DFT results

orthorhombic Zr2NiAu in Pmc21, #26 | DFT-PBEsol | density of states within about 0.2 eV of the Fermi level: 0.951 states/eV per atom
cubic Fe12Mn3Ni in Pm-3m, #221 | PET-OMat-S (machine-learned potential) (remark: without LO-TO splitting) | highest zone-center phonon frequency: 311 cm⁻¹
tetragonal In2SnS in I-42d, #122 | MACE-MPA-0+D3(BJ) (machine-learned potential) | volume: 30 Å³ per atom
orthorhombic ordered Hf0.5Zr0.5Ni4As2 in Cmmm, #65, +2% equibiaxial strain in (100), other strain components zero | DFT-r2SCAN | density of states within about 0.4 eV of the Fermi level: 0.729 states/eV per atom | energy relative to the unstrained cell: 12.95 meV/atom | mean in-plane stress, positive in tension: 7.794 GPa